## AgRu2Al3In [Amm2]
PET-OMAD-S (machine-learned potential) results
remark: without LO-TO splitting
highest zone-center phonon frequency: 399 cm⁻¹